With transition-state theory on ωB97M-V//r²SCAN+rVV10, we obtain for the reaction EtSH → SEt* + H* (by S-H scission, opening one of the surface's Si-O bonds; EtSH = ethanethiol) on amorphous SiO₂ with 4.1 OH/nm² (1.45 nm² periodic slab, gas held at 10 Pa) (remark: r2SCAN+rVV10 missed its lab check on sticking probabilities; a lower path may exist; one patch of a glass that a learned potential made; the product can fall back, so it assumes a further step that takes 1 s; the slab has a lower form; with estimated vibrations) a log10(net TOF / s⁻¹) at 150 °C, without competing reactions of -15.5, a log10(net TOF / s⁻¹) at 250 °C, without competing reactions of -14.9, a log10(net TOF / s⁻¹) at 350 °C, without competing reactions of -14.7 and a log10(net TOF / s⁻¹) at 450 °C, without competing reactions of -14.5.